DFT results

Within r²SCAN, Pb6OTe5 [C2/m] (remark: doubtful: it includes the strain energy of another functional's geometry) is found to have a formation energy per atom of -0.54 eV/atom.
Sr3SnTi2O9 [Cmmm] was studied in LDA+U, where its atomic volume equals 12.2 A^3/atom.
SrBa$_{3}$Te$_{4}$ [Pm$\bar{3}$m] was studied in r²SCAN, where its atomic volume equals 42.6 A^3/atom.
Within r²SCAN, Nb$_{3}$TaAs$_{2}$P$_{2}$ [Cm] (+2% biaxial strain in (001), no Poisson relaxation) is found to have a strain energy of 16.09 meV atom⁻¹ and a mean in-plane stress σ$_{∥}$ (positive = tensile) of 7.608 GPa.